Formula, System, Method, Mean separation of the defect's sulfur atom from 3 neighbouring gallium atoms [angstrom]
wurtzite gallium nitride, "complex of a vacancy on the Ga sublattice and a S-on-N substitution, charge state -2, Cs symmetry", PBEsol at r2SCAN's lattice, 2.255